Simulation summary

At the DFT-r2SCAN level, Zr3CN (space group R32) shows a density of states within about 0.2 eV of the Fermi level of 0.739 states/eV per atom.

According to DFT-PBEsol, Y2In2SeS5 (space group P1) has a bulk modulus of 71 GPa.

At the DFT-HSE06 level, Sc$_{2}$Mn$_{2}$RuSn (space group C2/m) shows a calculated band gap of 0.00 eV.

According to DFT-PBEsol, SrPtGa$_{2}$Si (space group I4mm) has an energy of formation of -0.70 eV/atom.